[DFT (PBEsol)] O3 Sb2, 2D sheet: energy of formation = -1.34 eV per atom
[WC] Ca2 Mn1 O6 Ti1 (space group P4/mmm, tetragonal) (remark: not the ground state; doubtful: it includes the strain energy of another functional's geometry): energy of formation = -2.97 eV per atom
[DFT (PBE)] Y5Pt2Bi (space group I4/mcm) (remark: doubtful: it includes the strain energy of another functional's geometry): energy of formation = -0.92 eV per atom
[DFT (PBEsol)] Fe2 Th1 (space group Fd-3m, cubic), moments aligned ferromagnetically: energy of formation = -0.06 eV per atom
[DFT (r2SCAN)] Na2NI (space group P-6m2): energy of formation = -0.71 eV per atom
[revTPSS] Fe1 Mn1 Ni1 Pd1 (space group P4mm, tetragonal): energy of formation = -0.06 eV per atom
[MACE-MPA-0 (machine-learned potential)] Cu2 La2 Mg1 (space group P4/mbm, tetragonal): energy of formation = -0.20 eV per atom
[DFT (PBEsol)] Co2InSb (space group P21): energy of formation = 0.06 eV per atom